Calculations on RbKC2O2 [Cmcm] (+3% uniaxial strain along [010]) with DD-r2SCANH yield a calculated smallest direct gap of 5.107 eV.
With PET-OMAD-S (machine-learned potential), we obtain for InLa2Si2 [C2/m] a compression modulus of 61 GPa.